First-principles data

rhombohedral La4C2S (R-3m, no. 166) / r2SCAN+rVV10 / electrons per atom (filled shells, La 5d): 1.9 / electrons per atom (filled shells, La 4f): 0.2 / band centre from the Fermi level (filled shells, La 4f): -1.93 eV / electrons per atom (filled shells, C 2p): 3.2 / band centre from the Fermi level (filled shells, C 2p): -1.58 eV / electrons per atom (filled shells, S 3p): 4.6
La4ReBr5 (C2/m) / r2SCAN+rVV10 / electrons per atom (filled shells, La 5d): 1.9 / band centre from the Fermi level (filled shells, La 5d): -2.84 eV / electrons per atom (filled shells, La 4f): 0.2 / band centre from the Fermi level (filled shells, La 4f): -2.08 eV / electrons per atom (filled shells, Re 5d): 6.1 / band centre from the Fermi level (filled shells, Re 5d): -1.69 eV
tetragonal LaMn2Si2B (P4/mmm, no. 123) / r²SCAN / electrons per atom (filled shells, Si 3p): 3.0 / band centre from the Fermi level (filled shells, Si 3p): -3.34 eV / electrons per atom (filled shells, B 2p): 2.5 / band centre from the Fermi level (filled shells, B 2p): -3.40 eV
Ca2Pd4Sb3As (P-4m2) / r²SCAN / electrons per atom (filled shells, As 4s): 1.8 / band centre from the Fermi level (filled shells, As 4s): -10.90 eV / electrons per atom (filled shells, As 4p): 3.7 / band centre from the Fermi level (filled shells, As 4p): -3.58 eV
Ca8Fe3N8 (C2/m) / r²SCAN / electrons per atom (filled shells, Fe 3d): 6.3 / band centre from the Fermi level (filled shells, Fe 3d): -3.42 eV / electrons per atom (filled shells, N 2p): 4.6 / band centre from the Fermi level (filled shells, N 2p): -3.33 eV
tetragonal Ca2PdCu4As3 (P-4m2, no. 115) / r²SCAN / electrons per atom (filled shells, As 4p): 4.4 / band centre from the Fermi level (filled shells, As 4p): -3.61 eV
tetragonal TaNbRuRh (I-4m2, no. 119) / r²SCAN / electrons per atom (filled shells, Rh 4d): 8.2 / band centre from the Fermi level (filled shells, Rh 4d): -3.21 eV
monoclinic Pd8Ga2Ge (C2/m, no. 12) / r²SCAN / electrons per atom (filled shells, Pd 4d): 9.3 / band centre from the Fermi level (filled shells, Pd 4d): -2.83 eV / electrons per atom (filled shells, Ga 4s): 1.2 / band centre from the Fermi level (filled shells, Ga 4s): -7.10 eV / electrons per atom (filled shells, Ga 4p): 2.0 / band centre from the Fermi level (filled shells, Ga 4p): -3.82 eV
Sc6ZrAl (Cmmm) / r²SCAN / electrons per atom (filled shells, Sc 3d): 1.8 / band centre from the Fermi level (filled shells, Sc 3d): -0.96 eV / electrons per atom (filled shells, Zr 4d): 3.3 / band centre from the Fermi level (filled shells, Zr 4d): -0.95 eV / electrons per atom (filled shells, Al 3p): 2.8 / band centre from the Fermi level (filled shells, Al 3p): -1.79 eV
orthorhombic Tl2Ba2O5 (Pnma, no. 62) / r²SCAN / electrons per atom (filled shells, O 2p): 5.1 / band centre from the valence band top (filled shells, O 2p): -2.04 eV
orthorhombic CaYPt2In4 (Amm2, no. 38) / r²SCAN / electrons per atom (filled shells, Y 4d): 2.0 / band centre from the Fermi level (filled shells, Y 4d): -2.52 eV / electrons per atom (filled shells, Pt 5d): 9.1 / band centre from the Fermi level (filled shells, Pt 5d): -3.43 eV / electrons per atom (filled shells, In 5s): 1.1 / band centre from the Fermi level (filled shells, In 5s): -5.99 eV
trigonal Tl3CaCd2F9 (P-3m1, no. 164) / r²SCAN / electrons per atom (filled shells, Tl 6s): 1.9 / band centre from the valence band top (filled shells, Tl 6s): -1.80 eV / electrons per atom (filled shells, Tl 6p): 0.4 / band centre from the valence band top (filled shells, Tl 6p): -2.08 eV / electrons per atom (filled shells, Cd 4d): 9.9 / band centre from the valence band top (filled shells, Cd 4d): -4.79 eV